r2SCAN predicts that lithium trihydrogen selenite (space group Pc) has a phonon cutoff frequency of 3276 cm-1, a highest longitudinal-optic mode frequency at the Brillouin zone centre of 3276 cm-1, an average phonon frequency ⟨ω⟩ of 666 cm-1, a Debye temperature from the mean phonon frequency of 1278 K, a widest phononic band gap of 1132 cm-1 and a ZPE of 123.9 meV per atom.